Calculated properties

Within HSE06, AgGaO₂ (space group I-42d, no. 122) (+1.2% uniaxial deformation along [110]) is found to have a unit-cell edge length a of 5.138 Å, a cell length c of 8.315 Å, a mass per unit volume of 6.342 g cm⁻³, a ⟨dNN⟩ of 1.982 Å, a minimum first-shell coordination distance d_min of Ga of 1.846 Å and a longest Ga bond length in the first coordination shell of 1.847 Å. Within r²SCAN, CsRb₃TeHI (space group Imm2, no. 44) is found to have a unit-cell edge length a of 5.531 Å, a unit-cell edge length b of 5.577 Å, a cell length c of 19.57 Å, a mass per unit volume of 3.547 g cm⁻³, a ⟨dNN⟩ of 3.208 Å and a minimum first-shell coordination distance d_min of Te of 3.608 Å. MgB (space group R-3m, no. 166) was studied in r²SCAN, where its unit-cell edge length a equals 3.123 Å, its cell length c equals 17.94 Å, its mass per unit volume equals 2.309 g cm⁻³ and its ⟨dNN⟩ equals 2.125 Å. Sr₂SSe (space group P4/mmm, no. 123) (biaxially strained by -0.75% in the (110) plane) was studied in r²SCAN, where its unit-cell edge length a equals 4.349 Å, its cell length c equals 6.120 Å, its mass per unit volume equals 4.107 g cm⁻³, its ⟨dNN⟩ equals 3.060 Å, its minimum first-shell coordination distance d_min of S equals 3.060 Å and its longest S bond length in the first coordination shell equals 3.090 Å.